DFT results

RPBE ΔSCF on r2SCAN+rVV10 geometries run on uncovered (111) face of iridium, surface Ir atom (bonded to 9 Ir, and to W of the adsorbate; 0.1 Å above the adsorbate-free surface's top heavy atom) beside intact adsorbed W(NtBu)2(NMe2)2, coverage 0.63 per nm² (remark: its lab check passed, but had no case like this) finished: core-level Ir 4f7/2 binding energy (from the Fermi level, calibrated to one measured line) = 60.37 eV, core-level Ir 4f7/2 binding-energy shift (relative to the substrate's own line) = -0.44 eV